formula; system; theory; remark; incremental reaction energy per molecule from 0 to 0.6 molecules per nm² [eV]
bare Ru(0001); inhibitor layer of benzenethiol (bound by PhSH → C6H5S* + ½ H2), 1.57 nm² cell; optB88-vdW//r2SCAN+rVV10; r2SCAN+rVV10 missed its lab check on layers' densities and losses; -3.81